DFT results

[DD-PBE0] O-site H (H_O) in a low-density amorphous InGaZnO4 model (5.53 g/cm³), Fermi level at the conduction band minimum, against ½O2 and ½H2 (remark: a learned potential made the glass; not checked against measurements): std. dev. of formation energy over sites, q = +1 = 0.40 eV